Computed values

1. CdIn2GeN4 [Pnma]: DFT-r2SCAN lattice thermal conductivity along the a axis at 300 K from the Boltzmann transport equation with r2SCAN 19.79 W/mK, b-axis lattice thermal conductivity at 300 K from the Boltzmann transport equation with r2SCAN 25.62 W/mK, phonon thermal conductivity along the c axis at 300 K from r2SCAN Boltzmann transport calculations 22.26 W/mK, phonon MFP at 50% of cumulative κL at 300 K from the Boltzmann transport equation with r2SCAN 282.2 nm, Tr(κL)/3 of the isotopically pure material at 300 K (BTE, r2SCAN functional) 23.37 W/mK, fractional four-phonon contribution to the inverse lifetime of heat-carrying phonons at 300 K from Boltzmann transport theory at the r2SCAN level 4.7 %
2. Mg15CoO16 [No. 166]: r²SCAN+U average linear thermal expansion coefficient at 300 K from r2SCAN+U in the full quasi-harmonic approximation 11.4 ppm/°C, degree of cancellation of the positive thermal expansivity contribution by negative-γ phonon modes at T = 300 K (Hubbard-corrected r2SCAN) 0.00 %
3. AgAu4I3Br2 [No. 20]: HSEsol net spin moment 0.00 Bohr magnetons per atom
4. MnPdPt2O6 [Cmmm], temperature: 300, mass of: Pt, mass: 106.0: Boltzmann equation in r²SCAN+U, with Pt's mass set to 106 (remark: without scattering by spins) orientation-averaged phonon thermal conductivity at 300 K from the Boltzmann transport equation using r²SCAN+U and a modified mass for one element 28.06 W/mK, κL along the highest-κL direction with one element's mass modified (BTE, r²SCAN+U, 300 K) 36.24 W/mK, lattice thermal conductivity along the least conductive direction at 300 K (BTE, r2SCAN+U, atomic mass of one element modified) 21.59 W/mK, lattice thermal conductivity anisotropy ratio κ_max/κ_min at 300 K (BTE, r2SCAN+U, one element's mass changed) 1.68, average isotopically pure lattice thermal conductivity at 300 K (BTE, r2SCAN+U, atomic mass of one element modified) 28.61 W/mK, a-axis lattice thermal conductivity at 300 K (BTE, r2SCAN+U, atomic mass of one element modified) 26.35 W/mK
5. Cu2ZnPtO4 [Cmmm]: r²SCANh formation energy per atom -0.94 eV atom⁻¹
6. Zn2HfTiN4 [No. 7], (102) face: DFT-PBEsol (remark: may be polar) γ_surf 1.30 J/m2
7. BaTaNbO6 [No. 143]: r²SCANh, of the electrons alone, at long wavelengths birefringence Δn 0.255, index of refraction (n) 1.916
8. Li4IrN2 [No. 194]: DFT-r2SCAN modulus of rigidity 36 GPa, modulus of elasticity 90 GPa